Calculated properties

Task: estimate the GW (G0W0 from LDA) result for niobium iron antimonide (NbFeSb) (F-43m).
Answer: theoretical smallest direct gap 0.806 eV

Q: What does DFT (r2SCAN) give for GeZrO4 (P-4m2) (on the lattice of HfZrO4)?
A: The theoretical smallest direct gap is 0.588 eV.

Task: estimate the HSE03 result for PtSe (P42/m).
Answer: theoretical smallest direct gap 0.973 eV

Task: estimate the HSE06@PBE result for Na2Bi2O3Se (Imm2).
Answer: theoretical smallest direct gap 2.389 eV

Task: estimate the HSE06@PBE result for GeSi11 (Cm).
Answer: theoretical smallest direct gap 1.665 eV

Task: estimate the DFT (PBEsol) result for CaSeO4 (Cmcm) (in the CaSO4 lattice).
Answer: theoretical smallest direct gap 4.351 eV

Task: estimate the PBE0@PBE result for ordered InSe0.5S0.5 (P-6m2) (at 1.5 GPa).
Answer: theoretical smallest direct gap 1.795 eV

Q: What does PBE0@PBE give for tin platinum sulfide (SnPtS4) (P2/m) (biaxially strained by +1% in the (100) plane)?
A: The theoretical smallest direct gap is 2.147 eV.

Q: What does HSE06@PBE give for ordered In0.5Ga0.25Al0.25As (Fmm2)?
A: The theoretical smallest direct gap is 0.751 eV.

Q: What does GW (G0W0 from PBE) give for HfAsI (P3m1)?
A: The theoretical smallest direct gap is 2.341 eV.

Task: estimate the DFT (PBEsol) result for ordered Mg0.5Cd0.25Zn0.25S (P4mm) (at 3 GPa).
Answer: theoretical smallest direct gap 1.379 eV

Task: estimate the HSE06@PBE result for Mg2Zn3O5 (Imm2) (+1.5% biaxial strain in the (010) plane).
Answer: theoretical smallest direct gap 3.197 eV
In the lab, Zn0.6Mg0.4O (alloy, wurtzite, P63mc) shows an optical gap of 4.35 eV (film, 298 K, direct-gap plot, excitonic edge, barrier layer, optical transmittance).

Q: What does DFT (PBEsol) give for ordered Ge1.5Si1.5N4 (C2) (biaxially strained by +4.5% in the (100) plane)?
A: The theoretical smallest direct gap is 2.543 eV.

Task: estimate the vdW-DF2 result for Ga5AlP5As (Cm) (biaxially strained by -1% in the (001) plane).
Answer: theoretical smallest direct gap 1.187 eV

Q: What does DFT (PBE) give for ordered NaTa0.5Nb0.5O3 (Fm-3m)?
A: The theoretical smallest direct gap is 1.917 eV.

Q: What does r2SCAN+D3(BJ) give for 2H-AlN?
A: The theoretical smallest direct gap is 4.963 eV.
In the lab, AlN (P63mc) shows a band gap of 6.2 eV (2H, 300 K).

Q: What does HSE06@PBE give for Al2PCl (Pmn2_1)?
A: The theoretical smallest direct gap is 2.407 eV.

Task: estimate the DFT (PBEsol) result for ordered KTa0.5Nb0.5O3 (Fm-3m).
Answer: theoretical smallest direct gap 1.766 eV

Q: What does HSE06@PBE give for P2TeO8 (Pnnm) (started as P21/c)?
A: The theoretical smallest direct gap is 1.594 eV.

Q: What does HSE06@PBE give for Na2Ba2H3F3 (P-4m2) (at 12 GPa)?
A: The theoretical smallest direct gap is 4.961 eV.

Task: estimate the r2SCAN+D3(BJ) result for SiC (P6_3/mmc).
Answer: theoretical smallest direct gap 2.002 eV
Experiment gives SiC (3C, F-43m) a smallest direct gap of 6.0 eV (298 K).

Task: estimate the MS2 result for rock-salt InN (in the HfN lattice).
Answer: theoretical smallest direct gap 1.987 eV
In the lab, unstrained InN (P63mc) shows a band gap of 0.7 eV (approximate).

Task: estimate the HSE06@PBE result for α-NaOH (Cmcm) (+4.5% biaxial strain in the (001) plane, other dimensions held).
Answer: theoretical smallest direct gap 4.493 eV

Task: estimate the PBE0@PBE result for ordered Mg0.5Cd0.25Zn0.25Se (Pm) (uniaxially strained by -2% along [100]).
Answer: theoretical smallest direct gap 3.210 eV